DFT results

r²SCAN+U shifted to the HSE06 gap run on Fr₂NaMo₃F₁₂ (space group R3̄m) finished: refractive index at long wavelengths = 1.56, electronic permittivity = 2.43, refractive index at 589 nm = 1.57, birefringence at long wavelengths = 0.028, birefringence at 589 nm = 0.029, Abbe number = 54
r²SCAN shifted to the HSE06 gap run on Rb₃HgF₆ (space group P2₁/c) finished: refractive index at long wavelengths = 1.57, electronic permittivity = 2.48, refractive index at 589 nm = 1.66, birefringence at long wavelengths = 0.086, birefringence at 589 nm = 0.107, onset of direct absorption at 1 per μm = 1.58 eV
r²SCAN+rVV10 shifted to the HSE06 gap run on Mg(HF)₂(AsF₆)₂ (space group P1̄) finished: refractive index at long wavelengths = 1.40, electronic permittivity = 1.95, refractive index at 589 nm = 1.40, birefringence at long wavelengths = 0.025, birefringence at 589 nm = 0.025, Abbe number = 100
r²SCAN+rVV10 shifted to the HSE06 gap run on NaLiSn₂Br₆ (space group R3) finished: refractive index at long wavelengths = 2.10, electronic permittivity = 4.41, refractive index at 589 nm = 2.22, birefringence at long wavelengths = 0.019, birefringence at 589 nm = 0.027, Abbe number = 12
r²SCAN shifted to the HSE06 gap + SOC run on La3BiO4Br4 (space group Pmm2) finished: refractive index at long wavelengths = 2.16, electronic permittivity = 4.67, refractive index at 589 nm = 2.23, birefringence at long wavelengths = 0.082, birefringence at 589 nm = 0.090, Abbe number = 24
r²SCAN+rVV10 shifted to the HSE06 gap run on C₄H₆ClN₃Zn (space group P2₁/c) finished: refractive index at long wavelengths = 1.67, electronic permittivity = 2.79, refractive index at 589 nm = 1.69, birefringence at long wavelengths = 0.104, birefringence at 589 nm = 0.110, Abbe number = 46
r²SCAN+rVV10 shifted to the HSE06 gap run on C₉H₁₂BIO₅ (space group P1̄) finished: refractive index at long wavelengths = 1.75, electronic permittivity = 3.06, refractive index at 589 nm = 1.79, birefringence at long wavelengths = 0.313, birefringence at 589 nm = 0.356, Abbe number = 25
r²SCAN shifted to the HSE06 gap run on Ag₅ScF₈ (space group I4̄) finished: refractive index at long wavelengths = 1.83, electronic permittivity = 3.35, refractive index at 589 nm = 1.87, birefringence at long wavelengths = 0.000, birefringence at 589 nm = 0.004, onset of direct absorption at 1 per μm = 3.20 eV
r²SCAN+rVV10 shifted to the HSE06 gap run on C₆H₁₇GeN₃S₃ (space group P1̄) finished: refractive index at long wavelengths = 1.86, electronic permittivity = 3.45, refractive index at 589 nm = 1.90, birefringence at long wavelengths = 0.081, birefringence at 589 nm = 0.091, Abbe number = 28
r²SCAN+rVV10 shifted to the HSE06 gap run on Pt₂TiS₆ (space group C2/m) finished: refractive index at long wavelengths = 3.38, electronic permittivity = 11.5, refractive index at 589 nm = 3.63, birefringence at long wavelengths = 0.789, birefringence at 589 nm = 1.786, onset of direct absorption at 1 per μm = 1.66 eV
r²SCAN shifted to the HSE06 gap run on Li₃CoH₆ (space group C2/m) finished: refractive index at long wavelengths = 1.93, electronic permittivity = 3.73, refractive index at 589 nm = 1.97, birefringence at long wavelengths = 0.026, birefringence at 589 nm = 0.030, Abbe number = 31
r²SCAN shifted to the HSE06 gap run on Ge3Sb4O12 (space group I-43d) finished: refractive index at long wavelengths = 1.94, electronic permittivity = 3.76, refractive index at 589 nm = 1.99, Abbe number = 28, onset of direct absorption at 1 per μm = 4.83 eV, calculated onset above band gap = 0.03 eV
r²SCAN shifted to the HSE06 gap run on Rb₂CuV₂O₄(PO₄)₂ (space group P2₁/c) finished: refractive index at long wavelengths = 1.76, electronic permittivity = 3.10, refractive index at 589 nm = 1.79, birefringence at long wavelengths = 0.122, birefringence at 589 nm = 0.135, Abbe number = 35
r²SCAN shifted to the HSE06 gap run on RbGd(NH₂)₄ (space group C2/c) finished: refractive index at long wavelengths = 1.66, electronic permittivity = 2.75, refractive index at 589 nm = 1.69, birefringence at long wavelengths = 0.032, birefringence at 589 nm = 0.041, Abbe number = 31
r²SCAN+U shifted to the HSE06 gap run on Sr10Fe5WMo4O30 (space group P-1) finished: refractive index at long wavelengths = 2.62, electronic permittivity = 6.86, refractive index at 589 nm = 1.94, birefringence at long wavelengths = 0.315, birefringence at 589 nm = 0.518, onset of direct absorption at 1 per μm = 1.08 eV
r²SCAN+rVV10 shifted to the HSE06 gap run on Y₂Se₃ (space group P2₁/m) finished: refractive index at long wavelengths = 2.49, electronic permittivity = 6.19, refractive index at 589 nm = 2.70, birefringence at long wavelengths = 0.116, birefringence at 589 nm = 0.160, onset of direct absorption at 1 per μm = 2.75 eV
r²SCAN+rVV10 shifted to the HSE06 gap run on Fr2FeSe2 (space group Ibam) finished: refractive index at long wavelengths = 2.16, electronic permittivity = 4.65, refractive index at 589 nm = 2.38, birefringence at long wavelengths = 0.348, birefringence at 589 nm = 0.723, onset of direct absorption at 1 per μm = 2.60 eV
r²SCAN shifted to the HSE06 gap run on SrHAsO₄ (space group P2/c) finished: refractive index at long wavelengths = 1.71, electronic permittivity = 2.92, refractive index at 589 nm = 1.73, birefringence at long wavelengths = 0.086, birefringence at 589 nm = 0.089, Abbe number = 59; vs observed: SrHAsO4 (phase not stated): refractive index = 1.67 (at 589 nm, greatest principal value)
r²SCAN+rVV10 shifted to the HSE06 gap run on C₈H₁₂ClN₃O (space group P1̄) finished: refractive index at long wavelengths = 1.74, electronic permittivity = 3.02, refractive index at 589 nm = 1.78, birefringence at long wavelengths = 0.280, birefringence at 589 nm = 0.314, Abbe number = 27
r²SCAN shifted to the HSE06 gap run on SrCaSn (space group P4/nmm) finished: refractive index at long wavelengths = 3.58, electronic permittivity = 12.8, refractive index at 589 nm = 3.97, birefringence at long wavelengths = 0.233, birefringence at 589 nm = 1.210, onset of direct absorption at 1 per μm = 0.99 eV
r²SCAN shifted to the HSE06 gap run on MgSc₂S₄ thiospinel finished: refractive index at long wavelengths = 2.38, electronic permittivity = 5.66, refractive index at 589 nm = 2.54, onset of direct absorption at 1 per μm = 2.95 eV, calculated onset above band gap = 0.32 eV, onset of direct absorption at 10 per μm = 3.62 eV
r²SCAN+U shifted to the HSE06 gap run on FeP₄O₁₂ (space group P2₁) finished: refractive index at long wavelengths = 1.92, electronic permittivity = 3.67, refractive index at 589 nm = 1.39, birefringence at long wavelengths = 0.658, birefringence at 589 nm = 0.819, onset of direct absorption at 1 per μm = 1.42 eV
r²SCAN shifted to the HSE06 gap run on β-ZnP₂O₆ finished: refractive index at long wavelengths = 1.56, electronic permittivity = 2.44, refractive index at 589 nm = 1.57, birefringence at long wavelengths = 0.012, birefringence at 589 nm = 0.012, Abbe number = 80; vs observed: ZnP2O6 (amorphous): refractive index = 1.526 (at 546.1 nm)
r²SCAN+U shifted to the HSE06 gap run on NaCe₂Br₆ (space group P3̄1m) finished: refractive index at long wavelengths = 2.24, electronic permittivity = 5.01, refractive index at 589 nm = 1.90, birefringence at long wavelengths = 0.982, birefringence at 589 nm = 0.125, onset of direct absorption at 1 per μm = 0.80 eV
r²SCAN+rVV10 shifted to the HSE06 gap run on C16H12F3NO2 (space group P-1) finished: refractive index at long wavelengths = 1.77, electronic permittivity = 3.13, refractive index at 589 nm = 1.85, birefringence at long wavelengths = 0.157, birefringence at 589 nm = 0.184, onset of direct absorption at 1 per μm = 2.45 eV
r²SCAN+U shifted to the HSE06 gap run on Cu₂NiF₉ (space group C2) finished: refractive index at long wavelengths = 1.94, electronic permittivity = 3.78, refractive index at 589 nm = 2.10, birefringence at long wavelengths = 0.035, birefringence at 589 nm = 0.048, Abbe number = 7.3
r²SCAN+rVV10 shifted to the HSE06 gap run on Se (space group C222₁) finished: refractive index at long wavelengths = 2.84, electronic permittivity = 8.08, refractive index at 589 nm = 3.45, birefringence at long wavelengths = 0.381, birefringence at 589 nm = 0.698, onset of direct absorption at 1 per μm = 2.27 eV; vs observed: Se (amorphous): electronic permittivity = 5.95 (square of refractive index); Se (amorphous, glassy): refractive index = 2.94 (at 400 nm); Se (trigonal, P3121): size of the birefringence = 1.04
r²SCAN+rVV10 shifted to the HSE06 gap run on Cs3NdBi2Te6 (space group C2/m) finished: refractive index at long wavelengths = 2.95, electronic permittivity = 8.71, refractive index at 589 nm = 3.64, birefringence at long wavelengths = 0.275, birefringence at 589 nm = 0.673, onset of direct absorption at 1 per μm = 2.47 eV
r²SCAN+rVV10 shifted to the HSE06 gap run on Tl₃GdBr₆ (space group C2) finished: refractive index at long wavelengths = 1.94, electronic permittivity = 3.77, refractive index at 589 nm = 2.00, birefringence at long wavelengths = 0.071, birefringence at 589 nm = 0.081, Abbe number = 23
r²SCAN+rVV10 shifted to the HSE06 gap run on CuC₅NH₅Cl₃ (space group P1̄) finished: refractive index at long wavelengths = 1.92, electronic permittivity = 3.70, refractive index at 589 nm = 2.02, birefringence at long wavelengths = 0.428, birefringence at 589 nm = 0.550, onset of direct absorption at 1 per μm = 2.71 eV
r²SCAN shifted to the HSE06 gap run on NaGeNbO₅ (space group C2/c) finished: refractive index at long wavelengths = 1.95, electronic permittivity = 3.80, refractive index at 589 nm = 2.00, birefringence at long wavelengths = 0.124, birefringence at 589 nm = 0.145, Abbe number = 26
r²SCAN+rVV10 shifted to the HSE06 gap run on Tl₂ScSbTe₄ (space group P2/m) finished: refractive index at long wavelengths = 4.00, electronic permittivity = 16.0, refractive index at 589 nm = 5.83, birefringence at long wavelengths = 0.154, birefringence at 589 nm = 0.631, onset of direct absorption at 1 per μm = 1.57 eV